At the BEEF-vdW level, Ge₂Sn in #25 shows a density of states within about 0.4 eV of the Fermi energy of 0.085 states/eV per atom.